DFT results

Formula & Symmetry & Case & Functional & Remark & ω$_{max}$(Γ) [1/cm] \\
\hline
Hf$_2$Si & I4/mcm & +1.2% equibiaxial strain in (001) & BEEF-vdW & without LO-TO splitting & 341 \\
SnGe$_3$Si$_2$N$_8$ & R$\bar{3}$m & - & PET-OMat-S (machine-learned potential) & without LO-TO splitting & 805 \\
CsRbLi4BiSb & No. 25 & - & hybrid DFT (HSE06) & without LO-TO splitting & 390 \\
Cd2Mg2S3Se & R3m & - & DFT (r2SCAN) & without LO-TO splitting & 374 \\
Zn$_2$Ge$_2$P$_3$Sb & C2 & -3.6% [010] uniaxial strain & DFT (PBEsol) & without LO-TO splitting & 369 \\
Y2SH4 & R-3m & - & r2SCAN+D3(BJ) & without LO-TO splitting & 1283 \\
SnY$_3$Mg$_2$ & P$\bar{3}$m1 & - & PET-OMAD-S (machine-learned potential) & without LO-TO splitting & 227 \\
AlRu$_2$Ta & Fm$\bar{3}$m & lattice fixed to that of TaCo$_2$Al & BLYP & without LO-TO splitting & 332 \\
Zn$_2$HgMg$_2$O$_5$ & R3m & under 12 GPa & DFT (PBEsol) & without LO-TO splitting & 660 \\
K2MgZrS4 & P2/m & - & DFT (PBEsol) & without LO-TO splitting & 320 \\
Na$_6$OTe$_2$ & P$\bar{3}$m1 & - & r2SCAN+D4 & without LO-TO splitting & 379 \\
GaCuPt$_2$ & P4/mmm & - & hybrid DFT (HSE06) & without LO-TO splitting & 214 \\